{"formula": "Mg2CdZnS4", "sg": "Pm, no. 6", "xc": "PET-OMat-S (machine-learned potential)", "formation energy [eV/atom]": -1.1}
{"formula": "Ru2Co3Ni3", "sg": "P-4m2, no. 115", "xc": "LDA", "remark": "doubtful: it includes the strain energy of another functional's geometry", "formation energy [eV/atom]": 0.1}
{"formula": "Ca2RuO4", "sg": "Cmce", "xc": "revPBE", "remark": "doubtful: it includes the strain energy of another functional's geometry", "formation energy [eV/atom]": -1.9}
{"formula": "Zr3TiO8", "sg": "Amm2, no. 38", "xc": "PBE", "formation energy [eV/atom]": -3.3}
{"formula": "MgTiB4", "sg": "Pmmm, no. 47", "xc": "SevenNet-0 (machine-learned potential)", "formation energy [eV/atom]": -0.6}
{"formula": "MgIn2N2F2", "sg": "F-43m, no. 216", "xc": "PW91", "remark": "doubtful: it includes the strain energy of another functional's geometry", "formation energy [eV/atom]": -1.1}
{"formula": "Zr3S2Se4", "sg": "P-3m1", "xc": "r²SCAN+D3(BJ)+SOC", "remark": "doubtful: it includes the strain energy of another functional's geometry", "formation energy [eV/atom]": -1.7}
{"formula": "zirconium diselenide (ZrSe2)", "sg": "Fm-3m, no. 225", "xc": "PBE+D3(BJ)", "formation energy [eV/atom]": -1.0}
{"formula": "NbMoN2", "sg": "Pmm2, no. 25", "xc": "PBEsol", "formation energy [eV/atom]": -1.0}
{"formula": "sodium bismuth titanate (NaBiTi2O6)", "sg": "P4/mmm, no. 123", "xc": "MACE-MPA-0 (machine-learned potential)", "formation energy [eV/atom]": -2.5}
{"formula": "Y2ScAlO6", "sg": "P4/mmm, no. 123", "xc": "MACE-MPA-0 (machine-learned potential)", "formation energy [eV/atom]": -3.3}
{"formula": "In2GaAlS6", "sg": "Cm, no. 8", "xc": "PBE", "formation energy [eV/atom]": -0.7}
{"formula": "Pt2Si", "sg": "P63/mmc", "xc": "SevenNet-0 (machine-learned potential)", "remark": "doubtful: it relaxed to a cell whose proportions differ from the given one's by over 8%", "formation energy [eV/atom]": -0.5, "measured": "Pt2Si (I4/mmm): formation enthalpy -213 kJ/mol (298 K)"}
{"formula": "V6AlSiC4", "sg": "P-6m2, no. 187", "xc": "PBEsol", "remark": "doubtful: it includes the strain energy of another functional's geometry", "formation energy [eV/atom]": -0.6}
{"formula": "Mo4Se3Te5", "sg": "Pm, no. 6", "xc": "rev-vdW-DF2", "formation energy [eV/atom]": -0.4}
{"formula": "LiAgV2O6", "sg": "C2/c, no. 15", "xc": "PBE+U", "formation energy [eV/atom]": -2.1}